First-principles data

## SrMg2Cd2 [I4/mmm]
r²SCAN+rVV10 results
density: 4.46 g/cm³
energy above competing phases: 17 meV/atom
cohesive energy: 1.86 eV/atom
states at Fermi level: 0.54 per eV per atom

## Na2O2 [P-62m]
HSE06, of the electrons alone, at long wavelengths results
birefringence: 0.153
refractive index: 1.505

## VTiNaO<sub>5</sub> [#9]
r2SCAN results
formation energy: -2.81 eV/atom

## SrB<sub>6</sub> [#221]
r2SCAN results
magnetic moment: 0.00 μB/atom

## Mg2NiPtSn2 [P-4m2]
r2SCAN results
formation energy: -0.49 eV/atom

## BiSI [#59]
r²SCAN+rVV10 with independent particles and r²SCAN+rVV10's gap results
electronic permittivity by independent particles: 9.99
spread of the onset of absorption between polarisations: 0.25 eV

## CaPbBr4 [P21/c]
HSE06 results
theoretical band gap: 3.79 eV

## Sn<sub>4</sub>As<sub>3</sub> [#166]
r2SCAN results
phonon-limited resistivity at 300 K along the best direction in r2SCAN: 20.02 μΩ cm
ratio of the highest to the lowest resistivity by direction in r2SCAN: 2.05
phonon-limited resistivity at 77 K by Ziman's formula in r2SCAN: 4.63 μΩ cm
rise of the phonon-limited resistivity with temperature at 300 K in r2SCAN: 0.349 % per K
Drude lifetime of the electrons at 300 K: 8.2 fs
plasma energy in r2SCAN: 4.96 eV

## MgMn2B4 [Immm]
r2SCAN results
density: 4.73 g/cm³
energy above competing phases: 71 meV/atom
cohesive energy: 4.98 eV/atom
states at Fermi level: 0.30 per eV per atom

## Au<sub>5</sub>Ca [#216]
r2SCAN results
magnetic moment: 0.00 μB/atom

## Bi<sub>3</sub>ZnTi<sub>5</sub> [#193]
PBEsol results
mean linear thermal expansion at 300 K in the full quasi-harmonic approximation by PBEsol: 12.5 10⁻⁶/K
share of the other modes' expansion at 300 K that stiffening modes cancel, by PBEsol: 0.0 %
mismatch with 21 × 10⁻⁶/K of the mean linear thermal expansion at 300 K by PBEsol: 9.2 10⁻⁶/K

## CsHBr<sub>2</sub> [#71]
PBE0 results
theoretical band gap: 6.26 eV